Calculated properties

At the r2SCAN+rVV10 level, the reaction OH* + APTES → C9H22NO3Si* + H2O (APTES = (3-aminopropyl)triethoxysilane) on methylated a-SiO₂ slab modeling SiOCH, bearing 2.8 Si-CH₃ groups and 1.4 OH groups per nm² (1.45 nm² supercell) (remark: one patch of a glass that a learned potential made; the slab may have a lower form) shows a length of the new Si-N bond in the product of 1.69 Å.